1. Ta4V5 [I4/mmm]: r2SCAN meta-GGA atomic volume 15.5 Å3/atom